AlGa (R-3m)
functional: LDA
remark: without LO-TO splitting
highest Γ-point phonon frequency: 262 cm⁻¹